Simulation summary

compound	method	remark	result
isolated molybdenum adatom on an unsupported phosphorene monolayer	r²SCAN+rVV10	-	most stable charge state for E_F at midgap 0.00 e
Y on Hf's site in free-standing monolayer 1T-HfS2	r²SCAN+rVV10	-	most stable charge state for E_F at midgap -1 e
F adsorbed on free-standing monolayer 1T-ZrS2	dielectric-dependent range-separated hybrid r²SCAN	-	most stable charge state for E_F at midgap -1 e; highest stable charge state 1 e; lower limit of the stable charge-state range -1 e
Ti on W's site in free-standing monolayer 2H-WSe2	rev-vdW-DF2	-	most stable charge state for E_F at midgap -1 e
freestanding monolayer h-BN with In substituted at the B site	HSE06	-	most stable charge state for E_F at midgap 0.00 e; highest stable charge state 0.00 e; lower limit of the stable charge-state range -1 e
a vacancy of In in free-standing monolayer InSe	rev-vdW-DF2	-	most stable charge state for E_F at midgap -1 e
Mo atom at an interstitial site inside a suspended 2H-MoSe2 monolayer	rev-vdW-DF2	-	most stable charge state for E_F at midgap 0.00 e
Sc substitutional at the Mo site of freestanding single-layer 2H-MoS2	r²SCAN+rVV10	a further charge may be stable	most stable charge state for E_F at midgap -1 e
OH at an tellurium site in freestanding monolayer 2H-MoTe2	r²SCAN+rVV10	-	most stable charge state for E_F at midgap 1 e
a vacancy of O beside a vacancy of O in the same plane in free-standing monolayer SnO	dielectric-dependent range-separated hybrid r²SCAN	a further charge may be stable	most stable charge state for E_F at midgap 0.00 e; highest stable charge state 2 e; lower limit of the stable charge-state range -2 e
Pt-substitutional Au in freestanding ML 1T-PtSe2	rev-vdW-DF2	-	most stable charge state for E_F at midgap 0.00 e
Si_W in free-standing monolayer WSi2N4	r²SCAN+rVV10	-	most stable charge state for E_F at midgap -1 e
free-standing Janus WSSe ML (2H) containing Re at one W site	r²SCAN+rVV10	-	most stable charge state for E_F at midgap 1 e
W_i within the layer of freestanding monolayer WS2 (2H phase) under a biaxial tensile strain of 4%	dielectric-dependent range-separated hybrid r²SCAN	-	most stable charge state for E_F at midgap 0.00 e; highest stable charge state 1 e; lower limit of the stable charge-state range 0.00 e
single Au atom adsorbed on free-standing pentagonal PdSe2 monolayer	dielectric-dependent range-separated hybrid r²SCAN	-	most stable charge state for E_F at midgap 0.00 e; highest stable charge state 1 e; lower limit of the stable charge-state range -1 e
Sn-substitutional Se in freestanding ML 1T-SnSe2	r²SCAN+rVV10	-	most stable charge state for E_F at midgap 0.00 e
an adatom of Pt on free-standing monolayer 1T-SnS2	dielectric-dependent range-separated hybrid r²SCAN	-	most stable charge state for E_F at midgap 0.00 e; highest stable charge state 1 e; lower limit of the stable charge-state range 0.00 e
free-standing pentagonal PdS2 ML with S on one Pd site	r²SCAN+rVV10	-	most stable charge state for E_F at midgap 0.00 e